Formula & Symmetry & Case & Method & Remark & Result \\
\hline
scandium platinum aluminum germanide (Sc$_{2}$Pt$_{4}$AlGe) & Amm2 & neutral aluminum antisite on the platinum site (Al$_{Pt}$) (next to 1 Al, 2 Ge, 4 Pt and 4 Sc), 24-atom simulation cell, with respect to the elemental phases & HSE06 & doubtful: it includes the strain energy of another functional's geometry & defect formation energy 1.32 eV \\
Ba2CdAsBi & Cmc21 & C substituting for As, 1 in 6 & HSE06 & doubtful: it includes the strain energy of another functional's geometry & substitutional energy 5.46 eV \\
manganese rhodium arsenide (MnRhAs) & P6$_{3}$mc & (11$\bar{2}$0) facet, 8.1 Å thick & MS1 & doubtful: it includes the strain energy of another functional's geometry & surface energy 1.26 J/m^2 \\
Mo2S3Te & Pmc21 & neutral S vacancy (site 3 of 3), 24-atom cell, from the pure elements & SevenNet-l3i5 (machine-learned potential) & doubtful: it includes the strain energy of another functional's geometry & defect formation energy 2.25 eV \\
yttrium scandium telluride (YScTe) & P4/nmm & - & r2SCAN & - & mean atomic volume 25.1 Å³ per atom \\
Mg$_{4}$YPt$_{5}$ intermetallic & P4/mmm & neutral missing platinum atom (V$_{Pt}$) (site 1 of 3), 40-atom simulation cell, with respect to the elemental phases & PBEsol & - & defect formation energy 1.84 eV \\
rubidium thallium indium iodide (RbTlIn$_{2}$I$_{4}$) & P2/m & - & r2SCAN & doubtful & CBM effective mass 0.34 m_0 \\
Sc6PAs5 & C2/m & - & HSE06 & - & electronic DOS in a window of about ±0.4 eV centered on the Fermi energy 0.084 states/eV per atom \\
hafnium niobium selenide (HfNb$_{2}$Se$_{6}$) & - & atomically thin sheet & optB88-vdW & - & electronic DOS in a window of about ±0.4 eV centered on the Fermi energy 0.525 states/eV per atom \\
ZrRb$_{2}$BrCl$_{5}$ & I4mm & - & LDA & - & mean atomic volume 26.6 Å³ per atom \\
K2Li2HfSe4 & C2/m & (010) surface, 6.0 Å film & N12-SX & - & computed band gap E$_{g}$ 1.48 eV \\
Ag$_{2}$Ba$_{2}$AsSb & P$\bar{6}$m2 & - & PBEsol & - & bulk modulus K 48 GPa \\
Ag$_{5}$Cu$_{4}$ intermetallic & P31m & neutral copper antisite on the silver site (Cu$_{Ag}$) (next to 6 Ag and 6 Cu), simulation box of 27 atoms & r2SCAN & - & average outward displacement of the defect's nearest neighbors -0.054 Å; largest displacement of a host atom 0.124 Å \\
MgCu2SiS2Se2 & Fmm2 & In substituting for Si, 1 in 4 & r2SCAN & - & a-axis lattice constant 7.787 Å; unit-cell edge length b 7.878 Å; length of lattice vector c 10.80 Å; mean dopant–neighbour distance over the 4 closest atoms 2.508 Å; per-atom volume change ΔV/V$_{0}$ 2.690 % \\
titanium indium nitride (Ti$_{3}$InN) & C2/m & lead substitutional on indium (Pb$_{In}$), substitution level 1/6 & OFR2 & doubtful: it includes the strain energy of another functional's geometry & substitutional energy 0.35 eV \\
Ag2Cr2SiS6 & C2/m & - & WC & not the ground state; doubtful: the gap is so narrow that the bands may be inverted & directionally averaged hole effective mass (harmonic mean) 1.563 m_0 \\
NbTaLiNaTe$_{4}$ & C2/m & - & HSE06 & - & computed band gap E$_{g}$ 0.84 eV \\
L-Mg$_{2}$NF & - & (001) facet, 10.0 Å thick & r2SCAN & - & surface energy 0.99 J/m^2 \\
CoPt$_{4}$Cu$_{3}$ intermetallic & P1 & - & HSE06 & - & magnetic moment per atom 0.35 μ_B/atom \\
MgZr$_{3}$Ti$_{2}$ intermetallic & P4/mmm & - & HSE06 & - & electronic DOS in a window of about ±0.4 eV centered on the Fermi energy 0.773 states/eV per atom \\
strontium silver vanadium telluride (SrAgVTe$_{3}$) & P2$_{1}$/m & (010) facet, 8.4 Å thick & HSE06 & doubtful: it includes the strain energy of another functional's geometry & surface energy 0.45 J/m^2 \\
Pb$_{2}$KC$_{2}$O$_{6}$F & P6$_{3}$/mmc & atomically thin sheet, 1 ML & rVV10 & - & cleaving energy 0.67 J/m^2 \\
SiBi$_{3}$O$_{7}$ & P6$_{3}$ & neutral missing oxygen atom (V$_{O}$) (1-fold site), simulation box of 44 atoms & r2SCAN & - & electronic DOS in a window of about ±0.4 eV centered on the Fermi energy 0.331 states/eV per atom \\
Ba2LaHfO6 & C2/m & Sc substituting for Hf, 1 in 4 & r2SCAN+D3(BJ)-ATM+SOC & - & electronic DOS in a window of about ±0.4 eV centered on the Fermi energy 0.868 states/eV per atom \\